Q: What does DFT (PBEsol) give for Ba₃SrZr₂Nb₂O₁₂ in I4mm (-0.5% [001] uniaxial strain)?
A: The mean lateral strain ε_lat is 0.110 %.

Task: estimate the DFT (PBE) result for a sheet of GaTe.
Answer: average electron effective mass 0.28 m_e

Task: estimate the vdW-DF2 result for ordered Sc₀.₅Al₀.₅N in P3m1 (+3.6% [112̄0] uniaxial strain).
Answer: V/N 13 A^3/atom

Task: estimate the DFT (PBEsol) result for a two-dimensional (2D) nanosheet of VReS₄.
Answer: ionisation energy 5.7 eV

Q: What does MACE-MPA-0 (machine-learned potential) give for Bi₂IrFeO₆ in P4mm (remark: without LO-TO splitting)?
A: The ω_max(Γ) is 611 cm^-1.

Q: What does DFT (LDA) give for CuAl₂O₄ in Fd3̄m (at the lattice parameters of CuGa₂O₄)?
A: The calculated E_gap is 0.0 eV.

Q: What does DFT (LDA) give for MnCoB₂ in Pmn2₁?
A: The electronic DOS in a window of about ±0.2 eV centered on the Fermi energy is 0.567 states/eV per atom, the electron spin polarization in an energy window around EF is -39.87 % and the highest spin moment of any atom is 1.498 Bohr magnetons.

Task: estimate the PBE+D3(BJ) result for ordered In₀.₇₅Ga₀.₂₅Se in P3m1 (+1.8% [11̄00]/[0001] shear strain).
Answer: calculated minimum direct band gap 0.316 eV